DFT results

According to r²SCAN+rVV10, ordered Ca$_3$As$_{1.5}$P$_{0.5}$ (space group P2$_1$/c) has an electron effective mass m$_n$* (density of states) of 0.44 m₀, a CB effective density of states at 300 K of 7.4e+18 cm^-3, an energy distance from the lowest conduction band to the next of 0.00 eV, a hole mass of 1.2 m₀, a density of states effective mass of holes of 1.4 m₀ and a VB effective density of states at 300 K of 4.2e+19 cm^-3. Measurements on CuAlTe2 (I-42d) find a Debye temperature of 303 K (chalcopyrite). According to r²SCAN+rVV10, chalcopyrite copper aluminium ditelluride has a Pugh's ratio B/G of 2.17, a v$_l$ of 4.23 km s⁻¹, a shear wave velocity of 2.26 km s⁻¹, an average acoustic velocity of 2.52 km s⁻¹, a Debye temperature T$_D$ of 250 K and a κ$_{min}$ of 0.54 W/m·K. At the DFT (r2SCAN) level, LaPtAg (space group Cmcm) shows a closest Pt–Pt contact distance of 2.82 Å, a shortest Pt–Ag bond length of 2.85 Å and a shortest La–Pt bond length of 2.96 Å. At the r²SCAN+U level, MnSe$_2$O$_5$ (space group Pbcn) shows a heat of formation of -1.24 eV atom⁻¹.